First-principles data

orthorhombic Ca2SnO4 (space group Pbam, #55), Cd_Sn defect, 1 in 4 | DFT-HSE06 | theoretical maximum gap around the Fermi energy 2.551 eV | theoretical HOMO-LUMO energy gap ΔEHL 0.602 eV | net magnetic moment of the simulation cell (spin only) 2 μ_B | largest on-site spin moment 0.316 μ_B; vs experiment: undoped Ca2SnO4 (Pbam): band gap = 5.05 eV